DFT results

When an In–Sn defect pair (In_{Si}–Sn_{Si}) in diamond cubic elemental silicon in Fd-3m (charge 0, spin 1/2, about C3v symmetry, nucleus: Si with 4 Si at 2.34 to 2.36 Å, 6.14 Å from the atom with the most spin, mean of 3 alike) is calculated with r2SCAN on HSE06 geometries (remark: the isotropic part lacks core polarization), the isotropic ²⁹Si hyperfine coupling a is -10.3 MHz and the axial ²⁹Si hyperfine coupling b (A∥ = a + 2b) is -3.73 MHz.

We ran DD-PBE0 on HSE06 geometries on Fe on Si's site in Si2N2O in Cmc21 (charge +1, spin 3/2, about C1 symmetry, nucleus: Si with 1 O at 1.61 Å and 3 N at 1.71 to 1.76 Å, 2.99 Å from the atom with the most spin) (remark: the ground state is unsure; the isotropic part lacks core polarization) and found that its isotropic ²⁹Si hyperfine coupling a is -7.86 MHz and its axial ²⁹Si hyperfine coupling b (A∥ = a + 2b) is -0.82 MHz.

When a vacancy of Si next to interstitial H in zinc-blende SiGe in F-43m (an ordered alloy, charge -2, spin 1/2, about Cs symmetry, nucleus: Si with 4 Ge at 2.41 to 2.47 Å, 2.47 Å from the atom with the most spin, mean of 2 alike) is calculated with HSE06 (remark: the isotropic part lacks core polarization), the isotropic ²⁹Si hyperfine coupling a is -55.2 MHz and the axial ²⁹Si hyperfine coupling b (A∥ = a + 2b) is -7.13 MHz.

We ran PBEsol on HSE06 geometries on a substitutional Cu impurity at the Si site in 4H-carborundum in P63mc (4H polytype, charge -1, spin 1, on the hexagonal site of Si, about C3v symmetry, nucleus: Si with 4 C at 1.82 to 1.90 Å, 3.04 Å from the atom with the most spin, mean of 3 alike) (remark: not fully relaxed; the isotropic part lacks core polarization) and found that its isotropic ²⁹Si hyperfine coupling a is -4.94 MHz and its axial ²⁹Si hyperfine coupling b (A∥ = a + 2b) is -0.87 MHz.

When an Al–As defect pair (Al_{Si}–As_{Si}) in α-quartz silicon(IV) oxide in P3221 (charge -1, spin 1/2, about C1 symmetry, nucleus: Si with 4 O at 1.61 to 1.62 Å, 3.12 Å from the atom with the most spin) is calculated with HSE06 (remark: this charge is never the stable one; the isotropic part lacks core polarization), the isotropic ²⁹Si hyperfine coupling a is 3.34 MHz and the axial ²⁹Si hyperfine coupling b (A∥ = a + 2b) is -1.63 MHz.

When a C–vacancy defect pair (C_{Si}–V_{N}) in β-trisilicon tetranitride (charge 0, spin 1/2, on the N site with 3 Si at a mean 1.73 Å, about Cs symmetry, nucleus: Si with 4 N at 1.72 to 1.78 Å, 2.83 Å from the atom with the most spin, mean of 2 alike) is calculated with r2SCAN on HSE06 geometries (remark: the isotropic part lacks core polarization), the isotropic ²⁹Si hyperfine coupling a is -23.5 MHz and the axial ²⁹Si hyperfine coupling b (A∥ = a + 2b) is -1.70 MHz.

We ran PBEsol on HSE06 geometries on the Si vacancy in hafnium(IV) silicate in I41/amd (charge 0, spin 1, about C1 symmetry, nucleus: Si with 4 O at 1.62 to 1.64 Å, 3.08 Å from the atom with the most spin) (remark: a lower, rearranged state exists; the state is in doubt; the isotropic part lacks core polarization) and found that its isotropic ²⁹Si hyperfine coupling a is 0.57 MHz and its axial ²⁹Si hyperfine coupling b (A∥ = a + 2b) is -0.38 MHz.